A random alloy of BaNb0.25Sn0.75O3 (space group Pm-3m) was studied in DFT-r2SCAN, where its mean separation between nearest-neighbor niobium and oxygen atoms equals 2.05 Å and its mean separation between nearest-neighbor tin and oxygen atoms equals 2.08 Å.
The (10-14) surface of KYO2 (space group R-3m) (ending in O over KY) was studied in DFT-r2SCAN, where its position of filled surface states above the valence band edge equals 0.26 eV and its scalar surface stress ½ Tr f (positive if tensile) equals 1.1 N/m.
Within r2SCAN with HSE06 band edges, Nb_Si in AsCd2P3Si2 (space group C2) is found to have an unpaired electron number in the q = +1 state of 0.00, an unpaired electron number in the q = 0 state of 1 and an unpaired electron number in the q = -1 state of 2.
Within DFT-r2SCAN, Cr2O12RuSr6(110) (space group C2/m) (O-terminated, with Sr, O, CrO, O, Sr, O, Sr, O and RuO beneath) is found to have a workfunction of 3.8 eV.
Within DFT-r2SCAN, TaW(110) (space group Fd-3m) (TaW-terminated, with TaW beneath) is found to have an outward displacement of the outermost Ta atoms relative to the slab centre of 0.02 Å and an outward displacement of the outermost W atoms relative to the slab centre of -0.13 Å.
Al2CrFe3(021) (space group Cmmm) (Fe-terminated, with Al beneath) was studied in DFT-r2SCAN, where its workfunction equals 4.3 eV.
wurtz-stannite Cu2FeS4Si(010) (Cu2S2-terminated, with SiS beneath, from the bulk band edges) was studied in DFT-HSE06, where its ionization energy equals 5.9 eV.
H_i in As2BaO6 (space group C2/c) (optimal growth conditions for forming the defect) was studied in r2SCAN with HSE06 band edges, where its ΔE_f(q = +1) with the Fermi energy at the VBM equals -2.15 eV, its ΔE_f(q = 0) with the Fermi energy at the VBM equals 1.59 eV and its ΔE_f(q = -1) with the Fermi energy at the VBM equals 4.63 eV.